First-principles data

At the DD-r2SCAN level, a technetium-for-titanium substitution in rutile TiO2 in #136 (net spin 2 μB at charge -1 and 3 μB at charge -2) (remark: other motions may carry the capture; depends on the cell's size; the host also self-traps holes; from an extrapolated curve; such barriers missed their lab check, and real ones can be far lower) shows a Marcus barrier height for hole trapping at the defect with charge -2 of 1.77 eV.
At the RPBE-D3(0) on r2SCAN+rVV10 geometries level, one Cl atom on free-standing graphene with a divacancy whose 4 rim atoms are replaced by O (remark: r2SCAN+rVV10 missed the one such barrier measured; bonds of the sheet break open; partly strain, at r2SCAN+rVV10's lattice constant) shows an energy of the penetration transition state with respect to the isolated atom of 0.63 eV, a through-sheet TS energy relative to ½ Cl2 of 1.93 eV and a transition-state energy for passing through, relative to an adatom on the pristine sheet of 1.62 eV.
At the HSE06 hybrid DFT level, polar Pca2₁ HfO2 with cation-site fractions of 3.12% Ba and 3.12% Mo (stress-free, one quasi-random Hf30BaMoO64 cell) (remark: not checked against measurements) shows a calculated band-gap energy (counting any defect levels) of 3.15 eV.
At the DD-r2SCAN level, Bi on Si's site next to Pt on Si's site in diamond cubic Si in Fd-3m (net spin 1 μB at charge 0 and 0 μB at charge -1, in a metastable form at charge -1) (remark: the spin is unsure; such values missed their lab check) shows a full width at half maximum of the emission band at 0 K for electron capture at charge 0 of 0.08 eV and an emission FWHM at 0 K for hole capture in charge state -1 of 0.08 eV.
At the LAK on r2SCAN geometries level, an O atom (bonded to 1 In and 1 Ga; 3.86 Å from the defect) at interstitial H (charge +1; as a hydroxyl; nearest metals Ga at 2.6 Å, In at 2.7 Å, In at 2.7 Å, Zn at 3.2 Å and Ga at 3.2 Å) in a-InGaZnO (In:Ga:Zn = 2:3:1) (remark: such values missed their lab check; a learned potential made the glass; includes a lasting rearrangement of the glass) shows a ¹⁷O quadrupolar coupling constant C_Q of -5.71 MHz.
At the optB86b-vdW on r2SCAN geometries level, an iridium interstitial in cubic NbC (niobium carbide) in #225 (remark: not checked against measurements; it pushes an atom of C off its site) shows a solution energy of Ir relative to bulk Ir of 7.87 eV.
According to optB88-vdW//rev-vdW-DF2, Cu(CH3C(O)CHC(CH2)O) adsorbed on Al/Cu-terminated θ-CuAl2(101) (remark: the same calculation in rev-vdW-DF2 missed its lab check; some starts fell apart, so it may be short-lived) has a ΔEf [Cu(s), CH4(g), H2O(g), H2(g) reference] of 3.81 eV.
According to r2SCAN meta-GGA, a Ga atom (bonded to 5 O at 1.89 to 1.96 Å) in Ga2O3 in the amorphous phase (defect-free, quenched sample 8) (remark: such values missed their lab check; a learned potential made the glass) has a NQCC C_Q for Ga-71 of -17.5 MHz and an electric-field-gradient (EFG) asymmetry η of 0.12.
At the B3LYP-D4/C-PCM with 12 explicit outer waters level, the [TiO(H3SiO4)2(OH)2]²⁻ dianion in the aqueous phase (square pyramidal, singlet, ligand bound by 2 O, protonated at O ×6; ligand, in any protonation state: silicate) shows an average Ti–O(ligand) bond length of 2.017 angstrom, an average Ti–O distance to the oxo ligands of 1.668 angstrom, a Ti–O(H) bond length (avg.) of 1.994 angstrom, a number of hydrogen bonds donated to outer-sphere water molecules of 3 and a number of H-bonds accepted by the solute from the outer waters of 8.
At the rev-vdW-DF2 with HSE06 band edges level, a molybdenum-for-zinc substitution in tetragonal Zn2SnO4 (zinc tin oxide) in #91 (on the 4a site with 6 O neighbours at a mean 2.13 Å, with the pure elements as reservoirs) (remark: a lower state may be missing; an unsure finite-size correction; not checked against measurements) shows a ΔHf (EF = E_VBM + Eg/2) of -1.22 eV and a lowest-formation-energy charge state at midgap of 3 e.
At the r2SCAN meta-GGA level, a hydrogen interstitial next to an indium-for-gallium substitution in wurtzite GaN in #186 (net spin 1 μB at charge 0 and 0 μB at charge -1, in a metastable form at charge 0) (remark: one charge is never the lowest (negative U); the pair isn't bound at some charges; such values missed their lab check) shows a Franck–Condon energy EFC in final charge state 0, from the ground-state geometry of initial charge state -1 of 0.65 eV, a S (q = 0, from the q = -1 geometry) of 17, an energy of the effective phonon mode at charge 0, 1D configuration coordinate for the 0/-1 transition of 33 meV, a Franck–Condon energy EFC in final charge state -1, from the ground-state geometry of initial charge state 0 of 0.83 eV, a S (q = -1, from the q = 0 geometry) of 19 and an energy of the effective phonon mode at charge -1, 1D configuration coordinate for the 0/-1 transition of 40 meV.
According to DD-r2SCAN, a silver-for-zirconium substitution in monoclinic ZrO2 in #14 (net spin 1 μB at charge -2 and 0 μB at charge -3) has a (2-/3-) charge transition level above the VBM of 3.17 eV and a (2-/3-) charge transition level below the CBM of 2.84 eV.
According to r2SCAN on r2SCAN+rVV10 geometries, a surface W atom (bonded to 10 W, and to Al of the adsorbate; level with the adsorbate-free surface's top heavy atom; W-W 2.65 to 3.27 Å, W-adsorbate Al 2.66 Å; one of 2 alike) beside the adsorbed product of the step AlCl3 → AlCl2* + Cl* on bare W(110) (coverage 0.88 per nm²) (remark: the product may have lower forms) has a W Bader charge (ground state) of -0.38 e and a q_Bader(W) with the core hole (hole charge included) of -0.99 e.
According to HSE06 (relaxed in HSE06), the O-site F dopant in amorphous InGaZnO (In/Ga/Zn = 1/1/2) (at an O site originally bonded to Zn at 1.97 Å, In at 2.12 Å, In at 2.17 Å, In at 2.30 Å) (remark: a learned potential made the glass; not checked against measurements; one site in one model; one of its charges may have a lower form; includes a lasting rearrangement of the glass) has a (1+/1-) charge transition level below the CBM of -0.12 eV.
According to r2SCAN with a full core hole, an O atom (of a hydroxyl; neighbours In at 2.15 Å (which has 5 O), In at 2.16 Å (5 O), In at 2.33 Å (6 O); H at 0.968 Å; 0.97 Å from the defect) at interstitial H (charge +1; as a hydroxyl; nearest metals In at 2.7 Å, In at 2.7 Å, In at 2.9 Å, Zn at 3.1 Å and In at 3.1 Å) in a-InGaZnO (In:Ga:Zn = 10:1:1) (1 eV broadening, energy scale calibrated to ZnO's measured peak) (remark: such values missed their lab check; a learned potential made the glass) has an E_onset (O K-edge, σ = 0.25 Mb) of 533.72 eV, a centroid energy of the O K-edge absorption spectrum between 528 and 548 eV of 539.42 eV, an oxygen K-edge absorption peak energy (1st of 3 peaks) of 535.5 eV, a position of the 2nd of 3 oxygen K-edge absorption peaks of 538.7 eV and an oxygen K-edge NEXAFS peak position (3rd peak out of 3) of 541.2 eV.
At the HSE06 hybrid DFT level, the N_2O≡Si• dangling bond with added H, near the Si2N2O/Si(001) interface (3.4 Å into the amorphous Si2N2O from interface 2) (remark: one site in one model; a lower structure may be missing; not checked against measurements) shows a H detachment energy to a free atom (electron chemical potential at Si midgap, positive if bound) of 2.47 eV and a binding energy relative to an isolated H atom with the Fermi level at the Si conduction band minimum (positive = bound) of 3.03 eV.